S at the Σ5 (310)[001] symmetric tilt grain boundary in bcc Mo (1.27 solute atoms per nm²) was studied in RPBE (remark: the same calculation in r2SCAN missed its lab check), where its segregation energy from its most stable site in bulk Mo (negative if bound) (most stable site) equals -2.01 eV.